Simulation summary

HSE06 on r2SCAN geometries gives an In atom (bonded to 6 O; 2.93 Å from the defect) at an O vacancy holding two H (charge +2; as one H on metal and a hydroxyl; the missing O was bonded to 1 In and 2 Zn; nearest metals Zn at 1.7 Å, In at 2.1 Å, Zn at 2.5 Å, In at 3.4 Å and In at 3.5 Å) in amorphous In-Zn oxide (In:Zn = 2:1) (remark: such values missed their lab check, which had only other elements; a learned potential made the glass) a quadrupole coupling C_Q of ¹¹⁵In of -225 MHz.

DFT-r2SCAN gives the vacancy–sulfur complex (Va_O–S_O) in monoclinic gallium(III) oxide (on O bonded to 3 Ga at 1.91 Å on average and O bonded to 3 Ga at 1.87 Å on average, magnetization 1 μB per cell at charge +1 and 0 μB per cell at charge 0, not the lowest-energy form at charge +1) (remark: one charge is never the lowest (negative U); such energies were too low in their lab check) a vertical emission energy if radiative (electron capture at charge +1) of 0.75 eV and a vertical photoionization energy (electron release from charge 0) of 2.82 eV.

harmonic transition-state theory on rev-vdW-DF2 gives the reaction (CH3)2NNH2* → CH3N(CH2)NH2* + H* on Rh(111) precovered with 9.9 CO per nm² (1.01 nm² cell) (remark: this method missed its lab check on clean surfaces' barriers; the layer rearranges into a higher form than its reference, and a lower one may exist; any barrier to entering the layer is left out; may be too fast, as any rise to the separated fragments isn't counted) a log10 of the reaction probability per collision from the gas (300 °C, if the layer doesn't block it) of 0.0.

PBE0-D3(BJ)/SMD//B3LYP-D4 predicts that the reaction of HBr with In(OH)2(H2O)–SbH2 (model compound for InSb) that cleaves the In–Sb linkage in aqueous solution (route starting with metal binding of the new group, in 1 M pre-associated etchant with 3 extra explicit solvent waters) (remark: this method missed its lab check; the vibrations don't confirm a saddle; includes the metal's uptake of water; the metal may hold too few waters) has a Gibbs energy of the first transition state relative to the separated reactants (In-Br forms, 25 °C) of -36.0 kJ/mol.

HSE06 on r2SCAN geometries gives an O atom (bonded to 1 In and 2 Ga at 1.84 to 2.39 Å) in amorphous In-Ga-Zn oxide (In:Ga:Zn = 1:4:1) (defect-free, quenched sample 3) (remark: such values missed their lab check; a learned potential made the glass) a quadrupole coupling C_Q of ¹⁷O of -5.45 MHz.

DFT-r2SCAN gives an added K atom in a-SnO2 (q = +1, cell-to-cell mean) (remark: not checked against measurements; a learned potential made the glass) a barrier to migrate 10 Å from its lowest site of 3.88 eV.

r2SCAN+rVV10 gives the band of the O-H stretch of hydrogen-bonded OH bonded to two Al (the lower in wavenumber of 2 such; one mode per cell) at the reacting site before the step O-H* + O-HfCl3* → (O)2HfCl2* + HCl (earlier: HfCl4 binds at O-H and loses Cl as HCl) on hydroxylated α-Al2O3(0001) surface with 15.3 bridging OH groups per nm² (simulation cell of 1.4 nm²) a mean length of the stretching bonds of 0.972 Å, a Cartesian force constant between the bond's two atoms (along the bond) of 44.3 eV/Å² and a hydrogen-bond length from H to O of 2.07 Å.

DFT-PBEsol predicts that the band of the symmetric In-O stretch of OH bonded to three In (mixed with the In-O stretch of OH bonded to Hf and In; one mode per cell) at the reacting site after the step O-H* + HfCl4 → O-HfCl3* + HCl on hydroxylated bixbyite In2O3(111), with 3.4 bridging OH per nm² (1.8 nm² cell) (remark: such values missed their lab check in r2SCAN+rVV10; the product may have lower forms; less sure, as it couples to atoms that were held) has a harmonic wavenumber of 395 cm-1.

r2SCAN+rVV10 gives the reaction Si-O + H2S → Si-SH + H-O of one molecule with one Si-O bond in amorphous organosilicate dielectric (SiCOH) averaging 0.33 methyl groups per silicon atom (simulated as Si30C10O55H30) (single typical site, bond length 1.62 Å, target Si coordination: 4 O, leaving O coordination: 2 Si, bond angle at O: 136°, molecule alongside but not yet reacted) (remark: the glass is a bond-switching model) a Bader charge of the attacked Si of 3.27 e, a Bader charge of the leaving O of -1.63 e, a Bader charge of the molecule's S of 0.06 e and a Bader charge of the transferred H of -0.01 e.

r2SCAN on r2SCAN+rVV10 geometries predicts that a surface O atom (bonded to H and 2 Zr; donating an H bond to O; level with the adsorbate-free surface's top heavy atom) beside reacted tBuOH (split into C4H9O (on Zr) and H (on O)) on pristine monoclinic ZrO2(-111) (areal coverage of 0.75 per square nanometer) (remark: other products may be lower) has a Bader charge of O (ground state) of -1.38 e and a Bader charge of O (with the core hole, counting its charge) of -0.84 e.

RPBE//rev-vdW-DF2 gives SiH3 adsorbed on Si-terminated CoSi2(111) precovered with 2.7 cyclopentadienyl (Cp) per nm² (A = 1.49 nm²) (remark: the same calculation in rev-vdW-DF2 missed its lab check on clean surfaces; the search may have missed a lower arrangement of the layer; the clean surface's cell may differ in width) a change in adsorption energy from the clean surface (positive if weaker) of 0.38 eV.

TASK on r2SCAN+rVV10 geometries gives a shorted capacitor of polar (Pca21) ZrO2 (001) between Mo(110) electrodes (10 cation planes thick, bcc Mo strained to fit the film, abrupt single-domain model, polarization counted from cubic fluorite) (remark: the same calculation in HSE06 missed its lab check) an electron barrier (interface that the polarization points away from) of 1.71 eV, an electron barrier (interface that the polarization points toward) of 1.69 eV, a hole barrier (interface that the polarization points away from) of 3.40 eV and a hole barrier (interface that the polarization points toward) of 3.42 eV.

LAK on r2SCAN geometries predicts that the O atom (of those within 4 Å) whose 1s level changes most at an O vacancy holding one H (charge -1; with two electrons trapped on metals) in amorphous Ga-Zn-O with Ga:Zn = 5:1 (remark: such values missed their lab check; a learned potential made the glass; some sites include a lasting rearrangement of the glass) has a size of the quadrupole coupling C_Q of ¹⁷O (mean over the 15 sites where it's bonded to 3 Ga) of 4.74 MHz.

RPBE on r2SCAN geometries predicts that a recoiling F atom in AlF3 (α-AlF3 structure, bonded to 2 Al, 176-atom cell at 0 K, kicked along [-0.81 -0.19 1 0.1], 79° from pointing at a bonded neighbour, on a line that passes 0.8 Å from the F atom 3.3 Å ahead, one trajectory after a recoil of 35.7 eV) (remark: not checked against measurements; may depend on the cell's size, as an interstitial ended nearer an image of its vacancy) has an energy stored in the relaxed damage of 5.53 eV.

DFT-PBEsol predicts that the band of the bend of OH bonded to Si (one mode per cell) at the reacting site before the step O-H* + SiMe3(NMe2) → O-SiMe3* + HNMe2 on dried amorphous SiO2 slab with a free OH coverage of 1.4 per nm² and strained Si exposed at the surface (simulation cell of 1.5 nm²) (remark: not checked against measurements; one small patch, and a learned potential made the glass; rough, from few k-points) has an infrared intensity (per cell, summed over both in-plane directions) of 280 km/mol.

DFT-HSE06 gives silicon incorporated on the oxygen sublattice in rhombohedral BTO [R3m, rhombohedral] (remark: the host's gap is unsure) a transition level above valence band (+4/+2) of 3.35 eV, a transition level below conduction band (+4/+2) of 0.81 eV, a transition level above valence band (+2/0) of 3.80 eV and a transition level below conduction band (+2/0) of 0.36 eV.